Simulation summary

scalar-relativistic PBE0 gives a two-atom system of uncharged C and O in free space (lowest-lying state found, classical elastic scattering, repulsive part of the interaction, vs. relative kinetic energy) (remark: not checked against measurements) a transport cross section at 100 eV of 1.10 Å², a transport cross section at 300 eV of 0.623 Å², a transport cross section at 1000 eV of 0.230 Å² and a transport cross section at 3000 eV of 0.0758 Å². scalar-relativistic CCSD(T) gives a two-atom system of uncharged He and Nb in free space (lowest-lying state found, classical elastic scattering, repulsive part of the interaction, vs. relative kinetic energy) (remark: not checked against measurements) a transport cross section at 100 eV of 1.62 Å², a transport cross section at 300 eV of 0.814 Å², a transport cross section at 1000 eV of 0.320 Å² and a transport cross section at 3000 eV of 0.110 Å². scalar-relativistic LDA predicts that a two-atom system of uncharged Rh and Ta in free space (lowest-lying state found, classical elastic scattering, repulsive part of the interaction, vs. relative kinetic energy) (remark: not checked against measurements) has a transport cross section at 100 eV of 4.64 Å², a transport cross section at 300 eV of 3.19 Å², a transport cross section at 1000 eV of 1.92 Å² and a transport cross section at 3000 eV of 1.09 Å². scalar-relativistic r²SCAN gives a two-atom system of uncharged H and Sb in free space (lowest-lying state found, classical elastic scattering, repulsive part of the interaction, vs. relative kinetic energy) (remark: not checked against measurements) a transport cross section at 100 eV of 1.18 Å², a transport cross section at 300 eV of 0.550 Å², a transport cross section at 1000 eV of 0.204 Å² and a transport cross section at 3000 eV of 0.0654 Å². scalar-relativistic r²SCAN gives an isolated pair of neutral Ar and Xe atoms (lowest electronic state found, classical scattering by the repulsive part of the potential, by centre-of-mass energy) (remark: this method missed its lab check on noble gases' repulsion below 80 eV) a transport cross section at 100 eV of 5.25 Å², a transport cross section at 300 eV of 2.99 Å², a transport cross section at 1000 eV of 1.45 Å² and a transport cross section at 3000 eV of 0.698 Å². scalar-relativistic PBE0 predicts that an isolated pair of neutral N and O atoms (lowest electronic state found, classical scattering by the repulsive part of the potential, by centre-of-mass energy) (remark: not checked against measurements) has a transport cross section at 100 eV of 1.14 Å², a transport cross section at 300 eV of 0.656 Å², a transport cross section at 1000 eV of 0.264 Å² and a transport cross section at 3000 eV of 0.0883 Å². scalar-relativistic r²SCAN gives an isolated pair of neutral F and Hg atoms (lowest electronic state found, classical scattering by the repulsive part of the potential, by centre-of-mass energy) (remark: not checked against measurements) a transport cross section at 100 eV of 3.37 Å², a transport cross section at 300 eV of 2.05 Å², a transport cross section at 1000 eV of 1.06 Å² and a transport cross section at 3000 eV of 0.519 Å². scalar-relativistic CCSD(T) predicts that an isolated pair of neutral As atoms (lowest electronic state found, classical scattering by the repulsive part of the potential, by centre-of-mass energy) (remark: not checked against measurements) has a transport cross section at 100 eV of 3.91 Å² and a transport cross section at 300 eV of 2.44 Å². scalar-relativistic ωB97M-V predicts that an isolated pair of neutral Be and I atoms (lowest electronic state found, classical scattering by the repulsive part of the potential, by centre-of-mass energy) (remark: not checked against measurements) has a transport cross section at 100 eV of 2.72 Å², a transport cross section at 300 eV of 1.43 Å² and a transport cross section at 1000 eV of 0.626 Å². scalar-relativistic r²SCAN predicts that a two-atom system of uncharged Ru and Rh in free space (lowest-lying state found, classical elastic scattering, repulsive part of the interaction, vs. relative kinetic energy) (remark: not checked against measurements) has a transport cross section at 100 eV of 4.46 Å², a transport cross section at 300 eV of 3.02 Å², a transport cross section at 1000 eV of 1.79 Å² and a transport cross section at 3000 eV of 0.981 Å². scalar-relativistic ωB97M-V gives a two-atom system of uncharged Ga and Sr in free space (lowest-lying state found, classical elastic scattering, repulsive part of the interaction, vs. relative kinetic energy) (remark: not checked against measurements) a transport cross section at 100 eV of 4.33 Å², a transport cross section at 300 eV of 2.58 Å², a transport cross section at 1000 eV of 1.41 Å² and a transport cross section at 3000 eV of 0.744 Å². scalar-relativistic CCSD(T) predicts that an isolated pair of neutral F and Sn atoms (lowest electronic state found, classical scattering by the repulsive part of the potential, by centre-of-mass energy) (remark: not checked against measurements) has a transport cross section at 100 eV of 3.24 Å², a transport cross section at 300 eV of 1.92 Å², a transport cross section at 1000 eV of 0.948 Å² and a transport cross section at 3000 eV of 0.440 Å². scalar-relativistic LDA gives a two-atom system of uncharged C and Hg in free space (lowest-lying state found, classical elastic scattering, repulsive part of the interaction, vs. relative kinetic energy) (remark: not checked against measurements) a transport cross section at 100 eV of 2.81 Å², a transport cross section at 300 eV of 1.69 Å², a transport cross section at 1000 eV of 0.853 Å² and a transport cross section at 3000 eV of 0.396 Å². scalar-relativistic Hartree-Fock predicts that an isolated pair of neutral Cl and K atoms (lowest electronic state found, classical scattering by the repulsive part of the potential, by centre-of-mass energy) (remark: not checked against measurements) has a transport cross section at 100 eV of 3.65 Å², a transport cross section at 300 eV of 2.05 Å², a transport cross section at 1000 eV of 0.890 Å² and a transport cross section at 3000 eV of 0.383 Å². scalar-relativistic ωB97M-V predicts that a two-atom system of uncharged Li and Sr in free space (lowest-lying state found, classical elastic scattering, repulsive part of the interaction, vs. relative kinetic energy) (remark: not checked against measurements) has a transport cross section at 100 eV of 2.15 Å², a transport cross section at 300 eV of 1.04 Å², a transport cross section at 1000 eV of 0.421 Å² and a transport cross section at 3000 eV of 0.152 Å². scalar-relativistic MP2 predicts that a two-atom system of uncharged Li and Cs in free space (lowest-lying state found, classical elastic scattering, repulsive part of the interaction, vs. relative kinetic energy) (remark: not checked against measurements; less sure, as one determinant describes the pair poorly) has a transport cross section at 100 eV of 2.57 Å², a transport cross section at 300 eV of 1.29 Å², a transport cross section at 1000 eV of 0.529 Å² and a transport cross section at 3000 eV of 0.208 Å².